r2SCAN meta-GGA run on bcc iron finished: density of states within about 0.2 eV of the Fermi energy = 0.671 states/eV per atom, average band velocity magnitude at EF = 5.076 10⁵ m/s, spin polarization near the Fermi level = -65.94 %, maximum spin magnetic moment on a single atom = 2.890 μB [experiment: ordered moment 2.2 μB (for Fe, polarized neutron diffraction)]
DFT (PBE) run on SnHgSeTe (space group #123) finished: density of states within about 0.2 eV of the Fermi energy = 0.245 states/eV per atom, average band velocity magnitude at EF = 7.963 10⁵ m/s
r2SCAN meta-GGA run on tantalum monocarbide (space group #216) finished: density of states within about 0.2 eV of the Fermi energy = 0.324 states/eV per atom, average band velocity magnitude at EF = 7.499 10⁵ m/s
r2SCAN meta-GGA run on CoCuAl2 (space group P4/mmm), at 2 GPa finished: density of states within about 0.2 eV of the Fermi energy = 0.272 states/eV per atom, average band velocity magnitude at EF = 7.710 10⁵ m/s, spin polarization near the Fermi level = 1.73 %, maximum spin magnetic moment on a single atom = 0.759 μB
r2SCAN meta-GGA run on HfZr₂Ti₂N₅ (space group #166), -2.4% biaxial strain in the (0001) plane finished: density of states within about 0.2 eV of the Fermi energy = 0.361 states/eV per atom
PW91 run on ZrNbSi₂ (space group #47) finished: density of states within about 0.2 eV of the Fermi energy = 0.570 states/eV per atom, average band velocity magnitude at EF = 5.160 10⁵ m/s
DFT (PBE) run on HfWN₂ (space group #156), on the lattice of TiWN2 finished: density of states within about 0.2 eV of the Fermi energy = 0.219 states/eV per atom, average band velocity magnitude at EF = 2.583 10⁵ m/s
r2SCAN+rVV10 run on zinc silicon nitride (space group #187) finished: density of states within about 0.2 eV of the Fermi energy = 0.255 states/eV per atom, average band velocity magnitude at EF = 5.150 10⁵ m/s
r2SCAN meta-GGA run on Zr₅CN₄ (space group #166) finished: density of states within about 0.2 eV of the Fermi energy = 0.325 states/eV per atom
r2SCAN+D3(BJ) run on SnCuO₂ (space group #129) finished: density of states within about 0.2 eV of the Fermi energy = 0.363 states/eV per atom
DFT (PBE) run on Ta2Mo3CN4 (space group P3m1) finished: density of states within about 0.2 eV of the Fermi energy = 0.435 states/eV per atom
r2SCAN meta-GGA run on LaAg₂Al₃ (space group #191) finished: density of states within about 0.2 eV of the Fermi energy = 0.275 states/eV per atom, polycrystalline shear modulus in the Voigt-Reuss-Hill approximation = 54.97 GPa, E_VRH = 137.3 GPa, single-crystal elastic constant C11 = 155.3 GPa, single-crystal elastic constant C12 = 54.23 GPa, single-crystal elastic constant C13 = 55.69 GPa